r²SCAN run on VSn [P6/mmm] finished: bulk modulus = 86 GPa
r2SCAN shifted to the HSE06 gap run on Na₄Cu(P₃O₉)₂·4H₂O [P-1] finished: onset of direct absorption at 1 per μm = 6.22 eV, calculated onset above band gap = 1.42 eV, onset of direct absorption at 10 per μm = 7.43 eV, direct absorption at 589 nm = 0.00 per μm, efficiency of an ideal solar cell 0.5 μm thick by direct absorption = 0.0 %
r²SCAN run on Y₂Mg₇ [R-3m] finished: volume = 25 Å³/atom
r²SCAN run on YCoP [P-6m2] finished: formation energy = -1.1 eV/atom